First-principles data

[PBEsol] Rh2HfLi [Fm-3m]: magnetic moment = 0.00 μB per atom
[r²SCAN+rVV10] K3SbSe3S [R3c]: magnetic moment = 0.00 μB per atom
[r²SCAN+rVV10] RbAsH2 [C2]: magnetic moment = 0.00 μB per atom
[r²SCAN+rVV10] YKTe2 [R-3m]: magnetic moment = 0.00 μB per atom